{"compound": "ZnMgGe2O6", "space_group": "C2/c", "system": "cell parameters taken from MgZnSi2O6", "method": "DFT-HSE06", "calculated lowest direct band-gap energy E_dir [eV]": 4.851}
{"compound": "Cd6STe5", "space_group": "P-4m2", "method": "Stillinger-Weber (force field)", "Voigt–Reuss–Hill shear modulus [GPa]": 21.95, "Young's modulus (Voigt–Reuss–Hill average) [GPa]": 56.68, "stiffness matrix element C11 [GPa]": 76.06, "stiffness matrix element C12 [GPa]": 25.40, "stiffness matrix element C13 [GPa]": 33.88, "stiffness matrix element C33 [GPa]": 68.70}
{"compound": "TiHfAl4O10", "space_group": "Amm2", "method": "DFT (LDA)", "reciprocal of the direction-averaged inverse hole effective mass [mₑ]": 1.032}
{"compound": "Bi2Sb2SeTe5", "system": "sheet", "method": "DFT-HSE06", "remark": "doubtful", "E_vac − E_CBM [eV]": 4.39}
{"compound": "GePbCSn", "space_group": "Pmm2", "method": "PET-MAD-S 1.6 (machine-learned potential)", "remark": "doubtful: it relaxed to a cell whose proportions differ from the given one's by over 8%; without LO-TO splitting", "maximum zone-center phonon frequency (no LO-TO splitting) [cm⁻¹]": 516}
{"compound": "Pd2Co3", "space_group": "R-3m", "method": "EAM (force field)", "atomic volume [Å3/atom]": 12.9}
{"compound": "zinc-blende PbTe", "method": "SevenNet-l3i5 (machine-learned potential)", "remark": "doubtful: the cell is unstable against strain in DFT", "stiffness matrix element C11 [GPa]": 24.55, "stiffness matrix element C12 [GPa]": 22.74, "stiffness matrix element C44 [GPa]": -3.95}
{"compound": "Nb3Ta2P5", "space_group": "R-3m", "method": "DFT-r2SCAN", "mean density of states in a window of roughly ±0.2 eV centred on EF [states/eV per atom]": 0.629}
{"compound": "Ga2CdSe4", "space_group": "Fmm2", "method": "DFT-PBEsol", "mass density [g/cm³]": 5.380, "mean nearest-neighbor separation [Å]": 2.465, "measured": "Ga2CdSe4 (defect chalcopyrite, I-4): density = 5.32 g/cm³"}
{"compound": "BiGaPt2", "space_group": "Pmmn", "system": "biaxially strained by -3% in the (001) plane", "method": "DFT-PBE", "mean density of states in a window of roughly ±0.2 eV centred on EF [states/eV per atom]": 0.392}
{"compound": "h-BN", "space_group": "P63/mmc", "system": "ε = -2.4% along [11-20], all other strain components zero", "method": "rev-vdW-DF2", "elastic strain energy [meV per atom]": 14.98, "uniaxial stress (tension positive) [GPa]": -22.58}
{"compound": "GeSi5N8", "space_group": "Pm", "system": "-3% biaxial strain in the (001) plane", "method": "revPBE", "reciprocal of the direction-averaged inverse hole effective mass [mₑ]": 1.384}